orthorhombic CuHfS5Sn2 [No. 36] by r²SCAN → 3p-projected electron count per S site in the occupied bands 4.6, barycentre of the filled part of the S 3p band referenced to the Fermi energy -2.96 eV
Pt2ScO6 [P-31m] by r²SCAN → 5d-projected electron count per Pt site in the occupied bands 7.5, barycentre of the filled part of the Pt 5d band referenced to the Fermi energy -4.20 eV, 3d-projected electron count per Sc site in the occupied bands 1.1, barycentre of the filled part of the Sc 3d band referenced to the Fermi energy -3.62 eV, 2p-projected electron count per O site in the occupied bands 4.9, barycentre of the filled part of the O 2p band referenced to the Fermi energy -3.71 eV
hexagonal Bi2CoY6 [No. 189] by r2SCAN+rVV10 → 4d-projected electron count per Y site in the occupied bands 2.1, barycentre of the filled part of the Y 4d band referenced to the Fermi energy -1.60 eV, 3d-projected electron count per Co site in the occupied bands 7.8, barycentre of the filled part of the Co 3d band referenced to the Fermi energy -1.78 eV, 6s-projected electron count per Bi site in the occupied bands 1.6, barycentre of the filled part of the Bi 6s band referenced to the Fermi energy -11.38 eV
trigonal Ce2CmO6 [No. 164] by r²SCAN → 5d-projected electron count per Ce site in the occupied bands 1.3, barycentre of the filled part of the Ce 5d band referenced to the Fermi energy -3.24 eV, 4f-projected electron count per Ce site in the occupied bands 0.9, barycentre of the filled part of the Ce 4f band referenced to the Fermi energy -1.69 eV, Cm 6d electron count per atom (filled states) 1.3, centre of gravity of the filled curium 6d states with respect to the Fermi energy -3.32 eV
orthorhombic CmFe2AsN [No. 63] by r²SCAN → 4s-projected electron count per As site in the occupied bands 1.5, barycentre of the filled part of the As 4s band referenced to the Fermi energy -12.60 eV, 4p-projected electron count per As site in the occupied bands 3.9, barycentre of the filled part of the As 4p band referenced to the Fermi energy -4.74 eV, 2p-projected electron count per N site in the occupied bands 4.2, barycentre of the filled part of the N 2p band referenced to the Fermi energy -4.23 eV
K4UO2(CO3)3 [C2/c] by r²SCAN → 3p-projected electron count per K site in the occupied bands 6.0, K 3p-band center vs. VBM (occupied states) -11.17 eV, 6d-projected electron count per U site in the occupied bands 1.7, U 6d-band center vs. VBM (occupied states) -3.51 eV, 5f-projected electron count per U site in the occupied bands 2.5, U 5f-band center vs. VBM (occupied states) -1.68 eV
triclinic AuBrS3 [No. 1] by r2SCAN+rVV10 → 5d-projected electron count per Au site in the occupied bands 9.6, Au 5d-band center vs. VBM (occupied states) -2.64 eV, 3p-projected electron count per S site in the occupied bands 4.0, 4p-projected electron count per Br site in the occupied bands 5.5, Br 4p-band center vs. VBM (occupied states) -2.05 eV
Rb2MgPu2Se6 [C2/m] by r2SCAN+rVV10 → 4p-projected electron count per Rb site in the occupied bands 6.0, Rb 4p-band center vs. VBM (occupied states) -10.63 eV, 6d-projected electron count per Pu site in the occupied bands 2.4, 5f-projected electron count per Pu site in the occupied bands 5.1, Pu 5f-band center vs. VBM (occupied states) -1.31 eV, 4p-projected electron count per Se site in the occupied bands 4.7
trigonal Al3HfMn8 [No. 156] by r²SCAN → 5d-projected electron count per Hf site in the occupied bands 3.3, barycentre of the filled part of the Hf 5d band referenced to the Fermi energy -2.24 eV, 3d-projected electron count per Mn site in the occupied bands 5.7, barycentre of the filled part of the Mn 3d band referenced to the Fermi energy -2.80 eV, 3p-projected electron count per Al site in the occupied bands 2.6, barycentre of the filled part of the Al 3p band referenced to the Fermi energy -3.50 eV
rhombohedral GaO6Sc3 [No. 148] by r²SCAN → 2p-projected electron count per O site in the occupied bands 5.0, O 2p-band center vs. VBM (occupied states) -1.75 eV
TiAs2-type hafnium diantimonide by r²SCAN → 5d-projected electron count per Hf site in the occupied bands 3.2, barycentre of the filled part of the Hf 5d band referenced to the Fermi energy -2.72 eV, 5s-projected electron count per Sb site in the occupied bands 1.6, barycentre of the filled part of the Sb 5s band referenced to the Fermi energy -9.71 eV, 5p-projected electron count per Sb site in the occupied bands 3.4, barycentre of the filled part of the Sb 5p band referenced to the Fermi energy -3.38 eV
Ba6Cu2In [Immm] by r²SCAN → 5p-projected electron count per In site in the occupied bands 3.5, barycentre of the filled part of the In 5p band referenced to the Fermi energy -0.74 eV